one oxygen atom incorporated on the molybdenum sublattice of Mo3Si at 4.1 Å below the silicon-terminated (110) face, oxygen relaxes away from the ideal site | rev-vdW-DF2 (remark: this method missed its lab check on pure metals) | energy to replace one molybdenum atom with oxygen, using gaseous H2O minus H2 as the source and solid molybdenum as the sink 2.70 eV
Cu substituting for one Sc atom at a depth of 0.2 Å in Al/Sc-terminated Al3Sc(111) | rev-vdW-DF2 (remark: this method missed its lab check on pure metals) | formation energy of substitutional Cu on the Sc site (referenced to the elemental solids) 2.01 eV | segregation energy relative to the equivalent site 4.9 Å below the surface (negative if this site is favored) -0.55 eV
Mo substituting for one Ir atom in the first layer of the Ir(111) surface | BEEF-vdW on rescaled rev-vdW-DF2 geometries (remark: the same calculation in rev-vdW-DF2 missed its lab check on pure metals) | formation energy of substitutional Mo on the Ir site (referenced to the elemental solids) -0.74 eV | segregation energy relative to the equivalent site 4.4 Å below the surface (negative if this site is favored) 0.48 eV
Mo in place of one Ti atom 1.8 Å below the Si-terminated C54-TiSi2(111) surface, axes a < b < c | BEEF-vdW on rescaled rev-vdW-DF2 geometries (remark: the same calculation in rev-vdW-DF2 missed its lab check on pure metals; the clean surface is partly reconstructed) | formation energy of substitutional Mo on the Ti site (referenced to the elemental solids) 0.66 eV | segregation energy relative to the equivalent site 4.7 Å below the surface (negative if this site is favored) 0.36 eV
substitutional Ag at a lattice site 2.3 Å below the stepped Ru(10-15) surface | BEEF-vdW on rescaled rev-vdW-DF2 geometries (remark: the same calculation in rev-vdW-DF2 missed its lab check on pure metals) | formation energy of substitutional Ag on the Ru site (referenced to the elemental solids) 1.92 eV | segregation energy relative to the equivalent site 3.9 Å below the surface (negative if this site is favored) 0.14 eV
Ge in place of one Si atom 1.6 Å below the Ni/Si-terminated NiSi(010) surface, axes b < a < c | rev-vdW-DF2 (remark: this method missed its lab check on pure metals) | formation energy of substitutional Ge on the Si site (referenced to the elemental solids) 0.55 eV | segregation energy relative to the equivalent site 5.0 Å below the surface (negative if this site is favored) 0.07 eV
B substituting for one Cu atom in the first layer of the Cu(110) surface | BEEF-vdW on rescaled rev-vdW-DF2 geometries (remark: the same calculation in rev-vdW-DF2 missed its lab check on pure metals) | substitutional incorporation energy (B source: gaseous BH3 minus 3/2 H2, Cu sink: crystalline Cu) 0.34 eV
one bromine atom incorporated on the silicon sublattice of ScSi at 0.4 Å below the scandium-terminated (010) face, axes c < a < b, Br relaxes off the site | RPBE on rescaled rev-vdW-DF2 geometries (remark: the same calculation in rev-vdW-DF2 missed its lab check on pure metals) | ΔE for host + HBr(g) → host with Br replacing one Si + ½ H2(g) + Si(s) -1.00 eV | segregation energy relative to the equivalent site 5.4 Å below the surface (negative if this site is favored) -2.98 eV
Mo_Ti substitutional defect in amorphous Ti38B25N37, arithmetic mean over sites | r²SCAN (remark: not checked against measurements; a learned potential made the glass) | E_sub with μ_Mo and μ_Ti set to the bulk elements 2.20 eV
Br_Pd defect 1.9 Å below the Pd(100) surface, bromine relaxes away from the ideal site | r2SCAN+rVV10 on rescaled rev-vdW-DF2 geometries (remark: the same calculation in rev-vdW-DF2 missed its lab check on pure metals; metastable, as the impurity lies over 1 eV lower away from the site) | ΔE for host + HBr(g) → host with Br replacing one Pd + ½ H2(g) + Pd(s) 1.08 eV | segregation energy relative to the equivalent site 3.9 Å below the surface (negative if this site is favored) -0.43 eV
Si-terminated CoSi2(111) slab with B substituted at one Si site 6.1 Å below the surface | r2SCAN+rVV10 on rescaled rev-vdW-DF2 geometries (remark: the same calculation in rev-vdW-DF2 missed its lab check on pure metals; the thin clean slab is slightly more stable with its upper planes slid; a whole plane shifted sideways, so it may depend on the slab's size) | substitutional incorporation energy (B source: gaseous BH3 minus 3/2 H2, Si sink: crystalline Si) 0.61 eV
Si-terminated ZrSi2(021) slab with C substituted at one Si site 5.6 Å below the surface, axes c < a < b | RPBE on rescaled rev-vdW-DF2 geometries (remark: the same calculation in rev-vdW-DF2 missed its lab check on pure metals) | substitutional incorporation energy (C supplied by gaseous CH4 minus 2 H2, displaced Si going to crystalline Si) 3.33 eV
Al-terminated θ-CuAl2(001) surface with one Al atom at 2.3 Å depth replaced by Rh | rev-vdW-DF2 (remark: this method missed its lab check on pure metals) | formation energy of substitutional Rh on the Al site (referenced to the elemental solids) -0.85 eV | segregation energy relative to the equivalent site 4.7 Å below the surface (negative if this site is favored) -0.01 eV
Si-terminated TaSi2(10-12) slab with Pt substituted at one Si site 4.2 Å below the surface | r2SCAN+rVV10 on rescaled rev-vdW-DF2 geometries (remark: the same calculation in rev-vdW-DF2 missed its lab check on pure metals) | formation energy of substitutional Pt on the Si site (referenced to the elemental solids) 1.03 eV
Al/Co-terminated CoAl(110) with one outermost Al atom replaced by B | r2SCAN+rVV10 on rescaled rev-vdW-DF2 geometries (remark: the same calculation in rev-vdW-DF2 missed its lab check on pure metals; the slab may have a lower magnetic state) | substitutional incorporation energy (B source: gaseous BH3 minus 3/2 H2, Al sink: crystalline Al) 0.76 eV | segregation energy relative to the equivalent site 4.1 Å below the surface (negative if this site is favored) -0.32 eV
Cu_Mo defect 2.5 Å below the Mo(111) surface | r2SCAN+rVV10 on rescaled rev-vdW-DF2 geometries (remark: the same calculation in rev-vdW-DF2 missed its lab check on pure metals) | formation energy of substitutional Cu on the Mo site (referenced to the elemental solids) 1.44 eV
I_Rh substitutional defect 0.5 Å beneath the Si-terminated MnP-type RhSi(011) surface, cell edges b₀ < a₀ < c₀, I sits off the site in the optimized structure | RPBE on rescaled rev-vdW-DF2 geometries (remark: the same calculation in rev-vdW-DF2 missed its lab check on pure metals) | ΔE for host + HI(g) → host with I replacing one Rh + ½ H2(g) + Rh(s) 1.16 eV
Al-terminated RuAl(100) slab with Cu substituted at one Al site 5.8 Å below the surface | rev-vdW-DF2 (remark: this method missed its lab check on pure metals) | formation energy of substitutional Cu on the Al site (referenced to the elemental solids) 2.31 eV
F occupying a single Si vacancy 3.5 Å below the δ-Ni2Si(100) surface with Ni termination, indices refer to a cell with b < a < c | rev-vdW-DF2 (remark: this method missed its lab check on pure metals; the clean slab may be magnetic) | ΔE for host + HF(g) → host with F replacing one Si + ½ H2(g) + Si(s) 3.94 eV
Al_W substitutional defect in amorphous W64B20N16, arithmetic mean over sites | r²SCAN (remark: not checked against measurements; a learned potential made the glass) | E_sub with μ_Al and μ_W set to the bulk elements 0.09 eV
P substituting for one Ti atom at a depth of 5.1 Å in Si/Ti-terminated TiSi(210), axes b < c < a, P relaxes off the site | r2SCAN+rVV10 on rescaled rev-vdW-DF2 geometries (remark: the same calculation in rev-vdW-DF2 missed its lab check on pure metals) | substitutional incorporation energy (P source: gaseous PH3 minus 3/2 H2, Ti sink: crystalline Ti) 3.72 eV
Ru_Rh defect 4.0 Å below the Rh(110) surface | RPBE on rescaled rev-vdW-DF2 geometries (remark: the same calculation in rev-vdW-DF2 missed its lab check on pure metals) | formation energy of substitutional Ru on the Rh site (referenced to the elemental solids) 0.01 eV | segregation energy relative to the equivalent site 5.2 Å below the surface (negative if this site is favored) -0.02 eV
I substituting for one Ni atom at a depth of 4.2 Å in Al/Ni-terminated NiAl(110) | r2SCAN+rVV10 on rescaled rev-vdW-DF2 geometries (remark: the same calculation in rev-vdW-DF2 missed its lab check on pure metals) | E_sub (I from HI(g) − ½ H2(g), Ni to FM bulk Ni) 6.76 eV
Ti in place of one Si atom 5.1 Å below the Si-terminated PtSi(011) surface, axes b < a < c | r2SCAN+rVV10 on rescaled rev-vdW-DF2 geometries (remark: the same calculation in rev-vdW-DF2 missed its lab check on pure metals) | formation energy of substitutional Ti on the Si site (referenced to the elemental solids) 0.22 eV